DFT results

Compound, Symmetry, Case, Method, Remark, Result, measured
ordered Si0.5Ge0.5, No. 6, "neutral Si vacancy (site 4 of 4), Ge-rich case, periodic cell with 32 atoms", PBE, -, defect formation energy 2.81 eV, -
Lu2Pd2In, P4/mbm, "(100) surface, 11.4 Å film", r2SCAN, -, work function 3.35 eV, -
TiMo6, C2/m, -, PBEsol, -, lowest optical phonon at the zone centre (negative if imaginary) 122.2 cm⁻¹, -
ordered Ta0.5Nb0.5S2, No. 10, "ultrathin sheet, layer number N = 1", PBE+D3(BJ), -, mean distance to the nearest neighbour 2.469 Å; height between the outermost atoms 3.096 Å; lattice constant a 3.343 Å; lattice constant b 5.780 Å, -
Fe2CoNi, P4/mmm, -, PBEsol, -, energy of formation 0.03 eV/atom, -
ε-SnCu3, No. 59, "(100)-oriented surface, slab thickness = 8.5 Å", r2SCAN, -, mean distance to the nearest neighbour 2.601 Å; distance between the film's outermost nuclei 6.834 Å; shortest distance between two atoms 2.552 Å, -
NiPt, R-3m, "(11-20) surface, 9.3 Å film", LDA, -, density of states within about 0.2 eV of the Fermi level 1.732 states/eV per atom; spin polarisation near the Fermi level -49.77 %; largest spin moment on one atom 0.807 μB, -
InS, No. 194, "ultrathin sheet, 4-layer", LDA, -, electron affinity 5.23 eV, -
SiO2, No. 82, "(110)-oriented surface, slab thickness = 12.3 Å", BKS (force field), doubtful, surface energy 2.47 J/m2, SiO2 (phase not stated): mean surface energy 0.287 J/m² (surface free energy in vacuo)
ordered Sn0.125Si0.875C, No. 6, "neutral Si vacancy (site 4 of 7), supercell size: 32 atoms, reference: pure elements", PBE+D3(BJ), doubtful: it includes the strain energy of another functional's geometry, defect formation energy 7.04 eV, -
Au2SO4, No. 70, "ultrathin sheet, 2-layer", r²SCAN+rVV10, -, ionization energy 5.86 eV, -
Ag3Au, No. 166, "(11-20)-oriented surface, slab thickness = 4.3 Å", MACE-MPA-0 (machine-learned potential), -, surface energy 0.86 J/m2, -
monoclinic TaBiBa2O6, -, "(010)-oriented surface, slab thickness = 6.1 Å", PBE, -, surface energy 0.46 J/m2, -
rutile HfO2, No. 136, "(001)-oriented surface, slab thickness = 9.6 Å", LDA, -, ionization energy 6.34 eV, -
ordered WS1.25Se0.75, No. 6, -, GFN1-xTB (tight binding), -, calculated widest gap near the Fermi level 1.560 eV; calculated gap between filled and empty levels 1.560 eV, -
MgO, F-43m, -, rigid-ion Morse (force field), -, bulk modulus 121 GPa, "MgO (periclase, Fm-3m): bulk modulus 163 GPa"